Calculated properties

Within PBEsol, ordered Na₀.₅Li₀.₅BeAs (#164) is found to have an elastic Debye temperature of 429.3 K.
PdCuO₂ (#166) was studied in PBEsol, where its elastic Debye temperature equals 376.1 K.
Within GFN1-xTB (tight binding), TiGe3C4 (R3m) is found to have an elastic Debye temperature of 560.2 K.
Within SOGGA, RhPdZnAl (#99) is found to have an elastic Debye temperature of 389.3 K.
Within PBEsol, MgCdZnO₃ (#8) is found to have an elastic Debye temperature of 352.1 K.
Ra₂LaBiO₆ (#12) was studied in PBEsol, where its elastic Debye temperature equals 285.5 K.
Within LDA, CsPbSb (R3m) is found to have an elastic Debye temperature of 129.0 K.
Within PBEsol, In2GaAlSb4 (I-4) is found to have an elastic Debye temperature of 227.3 K.
ordered LaP₀.₂₅As₀.₂₅Sb₀.₅ (#10) was studied in PBEsol, where its elastic Debye temperature equals 256.1 K.
W₃Ti (#123) was studied in r2SCAN, where its elastic Debye temperature equals 285.7 K.
Within PBEsol, RbBeSb (P-6m2) is found to have an elastic Debye temperature of 253.5 K.
HfGeO₄ (#141) was studied in LDA, where its elastic Debye temperature equals 517.6 K.